Computed values

Within GGA-PBEsol, PdAu12In6 (R-3) is found to have a bulk modulus K of 105 GPa.

Within SevenNet-0 (machine-learned potential), C1 O2 Zr6 (P-31m) is found to have a bulk modulus K of 144 GPa.

The (100) surface of CsCdAs (P4/nmm) (9.2 Å film) was studied in HSE, where its computed bandgap energy equals 0.86 eV.

Within HSE, neutral C at an interstitial site in Rh1 Ru2 (P-3m1) (54-atom cell, Rh-rich) (remark: doubtful: it includes the strain energy of another functional's geometry) is found to have a defect formation enthalpy ΔH_f of 1.44 eV.

Sb substituting for Y in tetragonal YNbO4 (I41/a) (1 in 8) was studied in DD-r²SCANH (remark: doubtful: the cell's symmetry or starting geometry may have kept it from a lower structure), where its computed maximum gap around the Fermi energy equals 4.969 eV and its computed ε(lowest unoccupied) − ε(highest occupied) equals 4.969 eV. In experiments on undoped YNbO4 (C2/c), the band gap is 4.1 eV.

Within HSE, Ca substituting for Y (16-fold site) in Ga8 Ru3 Y3 (C2/m) (1 in 6) is found to have an electronic DOS in a window of about ±0.4 eV centered on the Fermi energy of 0.378 states/eV per atom.

Within SCAN+rVV10, the (100) surface of NaLiZnO2 (C2/m) (10.5 Å film) is found to have a valence band maximum below the vacuum level of 4.19 eV.

Within MACE-MPA-0 (machine-learned potential), a neutral O vacancy in Nb5Pt3O (P63/mcm) (36-atom cell, from the pure elements) is found to have a defect formation enthalpy ΔH_f of 3.74 eV.